Simulation summary

When a (110)-oriented surface of V5Ti in C2/m (14.5 Å film) is calculated with DFT (r2SCAN), the D(E) averaged from about 0.2 eV below to about 0.2 eV above EF is 1.360 states/eV per atom.

We ran DFT (PBEsol) on a (100)-oriented surface of NiRuSrSi2 in I-4m2 (6.0 Å film) and found that its D(E) averaged from about 0.2 eV below to about 0.2 eV above EF is 0.559 states/eV per atom.

When a (010)-oriented surface of MoHfN2 in Pnma (4.5 Å film) is calculated with rev-vdW-DF2, the D(E) averaged from about 0.2 eV below to about 0.2 eV above EF is 0.581 states/eV per atom.

When a (110)-oriented surface of ZnAgYLa in F-43m (7.7 Å film) is calculated with HSEsol, the D(E) averaged from about 0.2 eV below to about 0.2 eV above EF is 0.880 states/eV per atom.

We ran DFT (r2SCAN) on the (100) surface of CoNi2Zn in I4/mmm (7.1 Å film) and found that its D(E) averaged from about 0.2 eV below to about 0.2 eV above EF is 0.699 states/eV per atom and its maximum atom-resolved spin moment is 2.046 Bohr magnetons.

We ran DFT (PBEsol) on CuHfGeSi in P4/nmm and found that its D(E) averaged from about 0.2 eV below to about 0.2 eV above EF is 0.382 states/eV per atom, its GH is 86.70 GPa, its polycrystalline Young's modulus (Hill) is 215.7 GPa, its C11 is 232.9 GPa, its C12 is 100.5 GPa and its C13 is 98.69 GPa.

We ran DFT (LDA) on a (110)-oriented surface of CrGeO4 in I4_1md (8.8 Å film) and found that its D(E) averaged from about 0.2 eV below to about 0.2 eV above EF is 0.343 states/eV per atom, its spin polarization around the Fermi energy is 99.90 % and its maximum atom-resolved spin moment is 2.220 Bohr magnetons.

When a (110)-oriented surface of ZnMoNb2 in P4/mmm (11.5 Å film) is calculated with rev-vdW-DF2, the D(E) averaged from about 0.2 eV below to about 0.2 eV above EF is 0.771 states/eV per atom.

We ran DFT (LDA) on a (110)-oriented surface of PtTa in P4/nmm (11.8 Å film) and found that its D(E) averaged from about 0.2 eV below to about 0.2 eV above EF is 0.645 states/eV per atom.

When the (110) surface of HfTiCu in P4/nmm (8.6 Å film) is calculated with DFT (PBEsol), the D(E) averaged from about 0.2 eV below to about 0.2 eV above EF is 1.243 states/eV per atom.

When Hf2ZnC in P63/mmc is calculated with r²SCAN+SOC, the D(E) averaged from about 0.2 eV below to about 0.2 eV above EF is 0.466 states/eV per atom.

We ran DFT (r2SCAN) on a (11-20)-oriented surface of ZrHf3N3 in R3m (4.8 Å film) (remark: doubtful: the average over energy may be far from the value at the Fermi level itself, and can even change the other way) and found that its D(E) averaged from about 0.2 eV below to about 0.2 eV above EF is 0.595 states/eV per atom.